When randomly placed Al vacancies in Al3V (I4/mmm) (D022 structure, 6.2 per 100 lattice sites, or 8% of the Al sites, begun with parallel moments) is calculated with PBEsol (remark: a cell changed shape, which a film might not allow), the electronic density of states at the Fermi energy, N(EF) is 0.62 states/(eV atom). When randomly placed Rh vacancies in RhAl intermetallic (No. 221) (2.8 per 100 lattice sites, or 6% of the Rh sites) is calculated with LDA on PBEsol geometries, the electronic density of states at the Fermi energy, N(EF) is 0.23 states/(eV atom). We ran RPBE on rescaled r2SCAN geometries on a free-standing 0.84 nm thick (001) film of NiSi (Pnma) (12 atomic layers, both faces Si-terminated and cut 0.59 Å above the next Ni layer, with 5.9 N atoms/nm² adsorbed in an ordered layer on the top face) and found that its Fermi-level DOS normalized per conductor atom is 0.506 states/(eV atom). We ran RPBE on rescaled r2SCAN geometries on a free-standing 1.15 nm thick (111) film of Al (No. 225) (5 atomic layers, with 7.3 F atoms/nm² adsorbed in an ordered layer on the top face) and found that its Fermi-level DOS normalized per conductor atom is 0.448 states/(eV atom). We ran r2SCAN on a free-standing 1.14 nm thick (100) film of Rh (No. 225) (6 atomic layers, with 6.9 N atoms/nm² adsorbed in an ordered layer on the top face) and found that its Fermi-level DOS normalized per conductor atom is 1.63 states/(eV atom). We ran r2SCAN on a free-standing 0.72 nm thick (100) film of NiAl intermetallic (No. 221) (5 atomic layers, both faces Al-terminated, with 6.1 O atoms/nm² adsorbed in an ordered layer on the top face) and found that its Fermi-level DOS normalized per conductor atom is 0.519 states/(eV atom). We ran RPBE on rescaled r2SCAN geometries on a free-standing 1.06 nm diameter [100] nanowire of RhSi (P213) (32 atoms per repeat, as Rh16Si16) and found that its electronic density of states at the Fermi energy, N(EF) is 0.330 states/(eV atom). We ran r2SCAN on rescaled PBEsol geometries on a free-standing 0.87 nm diameter [2-1-10] nanowire of Co (P63/mmc) (14 atoms per repeat) and found that its electronic density of states at the Fermi energy, N(EF) is 0.828 states/(eV atom). We ran r2SCAN on PBEsol geometries on randomly placed Cl atoms on C sites in WC (tungsten carbide) (No. 187) (5.9 per 100 lattice sites, or 12% of the C sites) and found that its electronic density of states at the Fermi energy, N(EF) is 0.24 states/(eV atom). We ran PBEsol on randomly placed Cu atoms on Ir sites in Ir (No. 225) (2.9 per 100 lattice sites) and found that its electronic density of states at the Fermi energy, N(EF) is 0.90 states/(eV atom). We ran r2SCAN on a free-standing 0.62 nm diameter [100] nanowire of W (No. 229) (6 atoms per repeat) and found that its electronic density of states at the Fermi energy, N(EF) is 1.17 states/(eV atom). When a free-standing 0.75 nm diameter [111] nanowire of Ta (No. 229) (7 atoms per repeat) is calculated with r2SCAN (remark: magnetic here, unlike the bulk, perhaps spuriously; functionals differ widely on its moments), the electronic density of states at the Fermi energy, N(EF) is 1.00 states/(eV atom). We ran PBEsol on rescaled r2SCAN geometries on a free-standing 3.1 nm thick (111) film of Cu (No. 225) (15 atomic layers, with 9 F atoms/nm² adsorbed in an ordered layer on the top face) and found that its Fermi-level DOS normalized per conductor atom is 0.305 states/(eV atom). When randomly placed interstitial B atoms in Ru (No. 194) (6.2 per 100 lattice sites) is calculated with LDA on PBEsol geometries, the electronic density of states at the Fermi energy, N(EF) is 0.78 states/(eV atom). When randomly placed Mo atoms on Si sites in Mo3Si (molybdenum silicide) (No. 223) (6.2 per 100 lattice sites, or 25% of the Si sites) is calculated with r2SCAN on PBEsol geometries, the electronic density of states at the Fermi energy, N(EF) is 0.56 states/(eV atom). We ran LDA on PBEsol geometries on randomly placed Si vacancies in Mo5Si3 (I4/mcm) (6.2 per 100 lattice sites, or 17% of the Si sites) and found that its electronic density of states at the Fermi energy, N(EF) is 0.67 states/(eV atom). We ran LDA on PBEsol geometries on randomly placed Cl atoms on N sites in TaN (P-6m2) (2.9 per 100 lattice sites, or 6% of the N sites) and found that its electronic density of states at the Fermi energy, N(EF) is 0.14 states/(eV atom). When a free-standing 0.75 nm diameter [100] nanowire of TiSi2 (titanium silicide) (No. 70) (with a the shortest axis and c the longest, 15 atoms per repeat, as Ti5Si10) is calculated with RPBE on rescaled r2SCAN geometries (remark: partly reconstructed from the ideal cut), the electronic density of states at the Fermi energy, N(EF) is 0.417 states/(eV atom). When a free-standing 0.23 nm thick (110) film of WSi2 (tungsten silicide) (No. 139) (1 atomic layer) is calculated with r2SCAN (remark: magnetic here, unlike the bulk, perhaps spuriously), the electronic density of states at the Fermi energy, N(EF) is 0.651 states/(eV atom). When randomly placed Hf vacancies in HfN (hafnium nitride) (No. 225) (2.9 per 100 lattice sites, or 6% of the Hf sites) is calculated with r2SCAN on PBEsol geometries, the electronic density of states at the Fermi energy, N(EF) is 0.26 states/(eV atom). We ran RPBE on rescaled r2SCAN geometries on a free-standing 0.63 nm thick (110) film of RuAl intermetallic (No. 221) (3 atomic layers) and found that its electronic density of states at the Fermi energy, N(EF) is 0.961 states/(eV atom). When W48Si12N40 (amorphous) (melt-quenched) is calculated with r2SCAN on PBEsol geometries (remark: a learned potential made the glass), the Fermi-level density of states is 0.37 states/(eV atom). We ran r2SCAN on a free-standing 4.91 nm thick (111) film of CoSi2 (Fm-3m) (48 atomic layers, both faces Si-terminated and cut 0.77 Å above the next Co layer) and found that its electronic density of states at the Fermi energy, N(EF) is 0.378 states/(eV atom). When antisite disorder in Pd2Si (palladium silicide) (No. 189) (long-range order parameter 0.90, where 1 is ordered and 0 random) is calculated with LDA on PBEsol geometries (remark: a cell changed shape, which a film might not allow), the electronic density of states at the Fermi energy, N(EF) is 0.22 states/(eV atom) and the energy per atom relative to the perfect crystal is 0.075 eV atom⁻¹. We ran LDA on PBEsol geometries on randomly placed Mo atoms on Al sites in Al5Mo intermetallic (No. 167) (6.2 per 100 lattice sites, or 8% of the Al sites) and found that its electronic density of states at the Fermi energy, N(EF) is 0.32 states/(eV atom). We ran PBEsol on antisite disorder in Re2Al intermetallic (No. 139) (long-range order parameter 0.74, where 1 is ordered and 0 random) (remark: a cell changed shape, which a film might not allow) and found that its electronic density of states at the Fermi energy, N(EF) is 0.49 states/(eV atom) and its energy per atom relative to the perfect crystal is 0.139 eV atom⁻¹. We ran PBEsol on rescaled r2SCAN geometries on a free-standing 1.02 nm thick (100) film of Al3Sc intermetallic (No. 221) (5 atomic layers, both faces Al-terminated, with 6 H atoms/nm² adsorbed in an ordered layer on the top face) and found that its Fermi-level DOS normalized per conductor atom is 0.481 states/(eV atom). When a free-standing 0.7 nm thick (110) film of Nb (No. 229) (3 atomic layers) is calculated with r2SCAN, the electronic density of states at the Fermi energy, N(EF) is 1.18 states/(eV atom). We ran RPBE on rescaled r2SCAN geometries on a free-standing 1.83 nm thick (100) film of ZrN (zirconium nitride) (No. 225) (8 atomic layers) and found that its electronic density of states at the Fermi energy, N(EF) is 0.326 states/(eV atom). When randomly placed Si vacancies in ZrSi (zirconium silicide) (No. 63) (6.2 per 100 lattice sites, or 12% of the Si sites) is calculated with PBEsol, the electronic density of states at the Fermi energy, N(EF) is 0.56 states/(eV atom). We ran RPBE on rescaled r2SCAN geometries on a free-standing 1.87 nm thick (101) film of CuAl2 intermetallic (No. 140) (30 atomic layers, both faces Al-terminated and cut 0.34 Å above the next Cu layer) and found that its electronic density of states at the Fermi energy, N(EF) is 0.364 states/(eV atom). We ran r2SCAN on a free-standing 0.91 nm thick (010) film of TiSi (Pnma) (5 atomic layers) and found that its electronic density of states at the Fermi energy, N(EF) is 0.286 states/(eV atom).